First-principles data

Formula	Space group	System	Theory	Remark	Result
AuBi<sub>2</sub>	Fm-3m	-	PW91	doubtful	density of states within about 0.2 eV of the Fermi level 0.268 states/eV per atom
FeCoO2	P4/mmm	(110) surface, 6.3 Å film	PBEsol	not the ground state; doubtful	density of states within about 0.2 eV of the Fermi level 0.997 states/eV per atom; spin polarisation near the Fermi level -84.67 %
Ba<sub>2</sub>AlSb	Amm2	(010) surface, 7.9 Å slab	PBE+D3(BJ)	-	density of states within about 0.2 eV of the Fermi level 0.990 states/eV per atom
Sc<sub>2</sub>Al	-	(10-10) surface slab, approximately 13 Å thick, with Li on the outermost Sc sites	PBE	-	density of states within about 0.2 eV of the Fermi level 1.121 states/eV per atom